At the r²SCAN level, metavariscite-type InPO<sub>4</sub>·2H<sub>2</sub>O shows an indium electric field gradient (V<sub>zz</sub>) of -2.66 ×10²¹ V/m², an EFG asymmetry parameter η at the In site of 0.66, an abs(C<sub>Q</sub>) for In of 49.7 MHz, a highest In NQR frequency of 7.99 MHz, a phosphorus electric field gradient (V<sub>zz</sub>) of -0.189 ×10²¹ V/m² and an EFG asymmetry parameter η at the P site of 0.89.

At the r²SCAN level, cubic ZnPtPdMg in #216 shows a reflectance (λ = 450 nm) of 53 %, a reflectance (λ = 550 nm) of 58 %, a reflectance (λ = 633 nm) of 64 % and a reflectance (λ = 650 nm) of 65 %.

At the r2SCAN+U level, orthorhombic OsCr<sub>2</sub>TlO<sub>8</sub> in #65 shows a n(Os 5d) per atom summed over filled states of 5.0, an Os 5d-band center vs. E<sub>F</sub> (occupied states) of -5.63 eV, a n(O 2p) per atom summed over filled states of 4.9 and an O 2p-band center vs. E<sub>F</sub> (occupied states) of -3.94 eV.

At the r2SCAN+rVV10 level, monoclinic GaIn<sub>2</sub>BiS<sub>6</sub> in #11 shows an average atomic basin volume of bismuth from Bader analysis of 22.4 Å3, an average atomic basin volume of indium from Bader analysis of 15.0 Å3, an average atomic basin volume of gallium from Bader analysis of 12.9 Å3 and an average atomic basin volume of sulfur from Bader analysis of 27.5 Å3.

According to r²SCAN, rhombohedral Sc<sub>2</sub>PTe in #160 has a light transmittance τ<sub>v</sub> of a 10 nm layer of 35 %, a width of the hyperbolic frequency range of 0.46 eV and an average interband contribution to Im(ε) in the 800–2500 nm range of 3.9.

At the r²SCAN level, rhombohedral Rb<sub>3</sub>B<sub>6</sub>O<sub>10</sub>Cl in #160 shows a ΔH<sub>f</sub> of -2.54 eV per atom.

At the r2SCAN+rVV10 level, triclinic SnAg<sub>2</sub>BaSe<sub>3</sub>S in #1 shows a shear elastic modulus of 15.5 GPa, a Young's modulus of 40.8 GPa, a Poisson ratio of 0.32, a ρ of 5.69 g/cm3, a bulk modulus of 35.3 GPa and a universal anisotropic index of 0.57.

At the r²SCAN level, hexagonal In<sub>9</sub>Rh<sub>2</sub>Ca in #191 shows a N(E<sub>F</sub>) of 0.31 per eV per atom.

At the r2SCAN+U level, rhombohedral NiZnSr<sub>3</sub>O<sub>6</sub> in #167 shows an electron DOS mass m<sub>de</sub> of 22 m0, an effective density of states at the conduction band edge at 300 K of 2.6e+21 cm⁻³, an energy separation to the next conduction band of 0.00 eV, a hole mass of 2.8 m0, a m*<sub>DOS</sub>,h of 8.4 m0 and a N<sub>V</sub> (300 K) of 6.1e+20 cm⁻³.

At the r²SCAN level, Sc5TiRu6 in Cmmm shows a ratio of absorption cross-section to particle volume for a small sphere suspended in water at wavelengths of 400 to 700 nm of 12 μm²/μm³ and a ratio of absorption cross-section to particle volume for a small sphere suspended in water at wavelengths of 700 to 1350 nm of 10 μm²/μm³.

At the r2SCAN+rVV10 level, triclinic OsTl<sub>3</sub>Br<sub>7</sub> in #1 shows a separation of the two highest valence bands in the VBM spin channel of 0.29 eV.

At the r2SCAN+U level, CaMnO2 in P21/m shows a Weiss temperature θ<sub>W</sub> of -125 K.

According to r2SCAN+rVV10, rhombohedral Zr<sub>4</sub>HgS<sub>8</sub> in #166 has a NN Zr–S separation of 2.57 Å and a NN Hg–S separation of 3.31 Å.

At the r2SCAN+U level, monoclinic Pu<sub>2</sub>Fr<sub>2</sub>O<sub>7</sub> in #12 shows a net magnetic moment μ of 0.00 μB/atom.

At the r²SCAN level, monoclinic HgRb<sub>2</sub>F<sub>5</sub> in #15 shows a bulk-to-shear modulus ratio of 3.72, a v<sub>l</sub> of 2.95 km s⁻¹, a transverse acoustic velocity of 1.31 km s⁻¹, a v<sub>m</sub> of 1.48 km s⁻¹, a Debye temperature θ<sub>D</sub> of 161 K and a minimum lattice contribution to the thermal conductivity of 0.41 W/m-K.

According to r²SCAN, Au2SmSi2 in I4/mmm, No. 139 has a ΔH<sub>f</sub> of -0.65 eV per atom.

According to r²SCAN, Tl4PbPu3O12 in Im-3m has a NN Pu–O separation of 1.89 Å, a NN Pb–O separation of 2.45 Å and a NN Tl–O separation of 3.08 Å.

At the r2SCAN+U+rVV10 level, MnCaCl4 in P2/m, No. 10 shows an in-plane conduction-band effective mass of 1.4 m0, an electron DOS mass m<sub>de</sub> of 3.8 m0, an effective density of states at the conduction band edge at 300 K of 1.8e+20 cm⁻³, an energy offset of the next same-spin conduction band of 0.39 eV, a hole mass of 2.8 m0 and a m<sub>h</sub>* (∥ layers) of 2.2 m0.

At the r²SCAN level, AcBS3 in Pna21 shows an average atomic basin volume of actinium from Bader analysis of 23.8 Å3, an average atomic basin volume of boron from Bader analysis of 4.3 Å3 and an average atomic basin volume of sulfur from Bader analysis of 28.9 Å3.

According to r2SCAN+rVV10, monoclinic PdHBr<sub>4</sub> in #15 has a hydrogen electric field gradient (V<sub>zz</sub>) of 0.49 ×10²¹ V/m², an EFG asymmetry parameter η at the H site of 0.08, an abs(C<sub>Q</sub>) for H of 0.034 MHz and a highest H NQR frequency of 0.026 MHz.

At the r²SCAN level, Pu2TcIn in P4/mmm shows a perceptual lightness L* of 83, a redness (a*) of -1, a CIE b* of 5 and a C* (CIELAB color) of 5.

According to r²SCAN, PtPS in P213 has an unscreened plasma energy of the conduction electrons of 2.66 eV, a lowest bulk plasmon energy of 21.21 eV, a percentage of solar radiation absorbed by an opaque slab of 52 %, a light transmittance τ<sub>v</sub> of a 10 nm layer of 57 % and an average interband contribution to Im(ε) in the 800–2500 nm range of 28.

According to r²SCAN, Zr2CoGa2 in C2/m has a volume of 17.3 Å^3/atom.

At the r²SCAN level, orthorhombic Zn<sub>2</sub>Pt<sub>5</sub>Ge in #55 (remark: metallic, and in good metals electrons carry most of the heat) shows a bulk-to-shear modulus ratio of 3.05, a v<sub>l</sub> of 4.27 km s⁻¹, a transverse acoustic velocity of 2.04 km s⁻¹, a v<sub>m</sub> of 2.29 km s⁻¹, a Debye temperature θ<sub>D</sub> of 279 K and a minimum lattice contribution to the thermal conductivity of 0.78 W/m-K.

At the r²SCAN level, orthorhombic IrCaSi in #62 shows a ΔH<sub>f</sub> of -0.85 eV per atom.

At the r2SCAN+rVV10 level, YGaTe2 in R-3m shows a reflectance (λ = 450 nm) of 49 %, a reflectance (λ = 550 nm) of 41 %, a reflectance (λ = 633 nm) of 39 % and a reflectance (λ = 650 nm) of 38 %.

At the r²SCAN level, tetragonal PtCo<sub>2</sub>Zr in #123 shows a ratio of absorption cross-section to particle volume for a small sphere suspended in water at wavelengths of 400 to 700 nm of 8.0 μm²/μm³ and a ratio of absorption cross-section to particle volume for a small sphere suspended in water at wavelengths of 700 to 1350 nm of 2.6 μm²/μm³.

According to r²SCAN, tetragonal Au<sub>7</sub>GeBi<sub>2</sub> in #115 has an ε<sub>2</sub>^inter(0.5 eV) of 162, an ε<sub>2</sub>^inter(0.75 eV) of 107, an ε<sub>2</sub>^inter(1 eV) of 67, an ε<sub>2</sub>^inter(1.25 eV) of 40, an ε<sub>2</sub>^inter(1.5 eV) of 30 and an ε<sub>2</sub>^inter(2 eV) of 20.

According to r²SCAN, tetragonal ZnAu<sub>6</sub>Sb in #123 has a shortest Au–Au distance of 2.86 Å, a NN Au–Zn separation of 2.86 Å and a NN Au–Sb separation of 2.88 Å.

At the r2SCAN+U level, RaMn2O4 in P21/m shows a b-axis hole mass m<sub>h</sub>,b of 0.46 m0 and a hole eff. mass (a direction) of 2.1 m0.

According to r2SCAN+rVV10, trigonal Gd<sub>2</sub>PCl<sub>2</sub> in #164 has a gadolinium electric field gradient (V<sub>zz</sub>) of 1.93 ×10²¹ V/m², an EFG asymmetry parameter η at the Gd site of 0.22, an abs(C<sub>Q</sub>) for Gd of 59.2 MHz, a highest Gd NQR frequency of 29.8 MHz, a phosphorus electric field gradient (V<sub>zz</sub>) of 0.36 ×10²¹ V/m² and an EFG asymmetry parameter η at the P site of 0.33.

At the r2SCAN+rVV10 level, KPbPSe4 in P21/m shows a Bader partial charge averaged over K sites of 0.83 e, a Bader partial charge averaged over Pb sites of 1.03 e, a Bader partial charge averaged over P sites of 0.55 e and a Bader partial charge averaged over Se sites of -0.60 e.